Computed values

crystal; symmetry; system; method; remark; result
fcc cobalt metal; -; Cd_{Co} center; PBEsol; -; "local moment of the impurity atom 0.0 μ_B; ΔM_tot (defective minus pristine cell) -2.8 μ_B"
wurtzite aluminium nitride; P63mc; S_{N}-Vac_{Al} complex, charge +1, spin 3/2, about Cs symmetry, nucleus: S with 3 Al at 2.26 to 2.30 Å, part of the defect, 2.93 Å from the atom with the most spin; HSE06; "the ground state is unsure; the isotropic part lacks core polarization"; "³³S Fermi contact hyperfine coupling 33.3 MHz; b(³³S) [A∥ = a + 2b] 3.46 MHz"